Calculated properties

compound	case	method	remark	result
amorphous Ga-Zn oxide (Ga:Zn = 1:2)	O atom (bonded to 1 Ga and 3 Zn; 3.36 Å from the defect) at an O vacancy holding one H (charge -1; as H on metal; the missing O was bonded to 1 Ga and 3 Zn; nearest metals Zn at 1.7 Å, Ga at 1.9 Å, Zn at 1.9 Å, Zn at 2.0 Å and Zn at 3.5 Å)	HSE06 on r²SCAN geometries	such values missed their lab check; a learned potential made the glass; it may ionize in a larger cell; metals trap two of the electrons, and in HSE06 such forms are almost never as stable as charge +1	quadrupole coupling C_Q of ¹⁷O -2.46 MHz
clean Mo(110) surface	I atom (in I3Ti; bonded to Ti, and to 3 Mo of the surface; one of 3 alike) of reacted TiI4 (split into I3Ti (on Mo) and I (on Mo)), adsorbate coverage of 0.89 per nm²	PBEsol ΔSCF on r²SCAN+rVV10 geometries	its lab check passed, but had no case like this; other products may be lower	core-level I 3d5/2 binding energy (from the Fermi level, calibrated to one measured line) 620.49 eV